Simulation summary

1. trigonal ordered Sn0.375Ge0.375Si0.25 (P3m1): DFT-PBE length of lattice vector a 4.251 angstrom, unit-cell parameter c 13.98 angstrom, calculated density 4.781 g/cm^3, average nearest-neighbor distance 2.535 angstrom
2. trigonal lanthanum yttrium oxide (P3m1), -1% biaxial strain parallel to (10-10): DFT-PBE cell volume per atom 15.1 Å³/atom
3. monoclinic CoPt3Ni2 (C2/m), -1.5% biaxial strain parallel to (001): DFT-PBEsol cell volume per atom 12.8 Å³/atom
4. Ga2PSb (P-4m2): DFT-PBE calculated density 4.818 g/cm^3, average nearest-neighbor distance 2.496 angstrom, length of lattice vector a 4.141 angstrom, unit-cell parameter c 5.872 angstrom, mean distance between the gallium site and the 4 closest atoms 2.541 angstrom